Simulation summary

Calculations on KCuCl2 [I-42d] with rev-vdW-DF2 (remark: doubtful: it relaxed to a cell whose proportions differ from the given one's by over 8%) yield a wavenumber of the lowest-lying optical phonon at the Brillouin zone centre (negative if imaginary) of 51.75 1/cm. With optB88-vdW, we obtain for Cl1 H6 I1 O2 [R3m, no. 160] (biaxially strained by -3% in the (0001) plane) (remark: doubtful: it relaxed to a cell whose proportions differ from the given one's by over 8%) a calculated minimum direct band gap of 4.790 eV. With DFT-r2SCAN, we obtain for Al4 Cu1 Ir1 [R-3m, no. 166] a calculated band gap of 0.00 eV. With DFT-PBEsol, we obtain for InGa3AsBi3 [Amm2] (+0.5% biaxial strain in the (001) plane) (remark: without LO-TO splitting) a maximum zone-center phonon frequency (no LO-TO splitting) of 211 1/cm. Calculations on Ge2 S3 Sr1 [P-3m1, no. 164] with PET-OMat-S (machine-learned potential) yield a cell volume per atom of 22.8 Å3/atom. Calculations on As1 Ge4 P3 Se4 [P1, no. 1] with DFT-r2SCAN (remark: doubtful: it includes the strain energy of another functional's geometry) yield an enthalpy of formation of -0.12 eV per atom. With MACE-MPA-0 (machine-learned potential), we obtain for Be2 P2 Sr1 [I4/mmm, no. 139] a bulk elastic modulus of 66 GPa. With SCAN+rVV10, we obtain for C1 Hf2 N1 Ta1 [R3m, no. 160] (cell parameters taken from Hf₂ZrCN) a calculated band gap of 0.00 eV.